DFT results

r2SCAN-L run on ZrCaN2 [Imma] finished: DOS near EF (about ±0.4 eV) = 0.115 states/eV per atom
r2SCAN+D3(BJ)-ATM run on Ga4Zn2Ta [I4/mmm] finished: DOS near EF (about ±0.4 eV) = 0.335 states/eV per atom